Simulation summary

[DFT-r2SCAN] Ga7Si8AsO28 [P1]: magnetic moment = 0.00 μB/atom
[the study of a defect in HSE06 (with r2SCAN's lattice and size correction)] scheelite-type ScVO4 [I41/a], interstitial Ni: donor ionisation energy EC − ED calculated with HSE06 = 1.51 eV, HSE06 trap depth of the deepest defect level, relative to the nearest band edge = 1.71 eV
[DFT-HSE06] tetragonal Cd₂GaPN₄ [I4̄]: computed minimum vertical gap between the valence and conduction bands = 3.23 eV, mass per unit volume = 6.50 g/cm^3, decomposition energy (negative if stable) = 64 meV atom⁻¹
[B3LYP] triclinic Cu₁₆InAl₁₅Se₂₄S₈ [P1]: magnetic moment = 0.00 μB/atom
[DFT-PBEsol] tetragonal Pd₆SnSb [P4/mmm]: formation energy per atom = -0.47 eV per atom
[DFT-r2SCAN] chalcopyrite ZnSiP2 [I-42d], (110) surface: r2SCAN molecular adsorption energy of H₂ = -0.06 eV
[BEEF-vdW, on RPBE's structures] Nb5Ge [Cmmm], (010) surface: ΔE_ads of H* (DFT, BEEF-vdW) = -0.72 eV
[DFT-r2SCAN] cubic Mn₃GeC [Pm3̄m]: largest local moment = 3.01 Bohr magnetons, saturation magnetization = 0.00 T, absolute spin polarisation at the Fermi level = 0.00 %, magnetic energy difference ΔE = E_other − EFM (lowest-energy other order) = -55 meV per magnetic atom
[r2SCAN+rVV10] cubic Ca₆Mg₂O [Fm3̄m]: incompressibility = 30 GPa
[r2SCAN+rVV10] monoclinic LiZnGaSe₃ [Cm]: magnetic moment = 0.00 μB/atom
[r2SCAN, against HSE06's band edges] orthorhombic perovskite BaTiO₃, Li in an interstitial position (Liᵢ): donor level below the CBM = 0.17 eV, min(ET − EV, EC − ET) for the deepest defect level = 0.17 eV
[DFT-r2SCAN] orthorhombic ordered Hf₀.₅Ti₁.₅N [Amm2], neutral N monovacancy (VN), N-rich: formation energy = 4.30 eV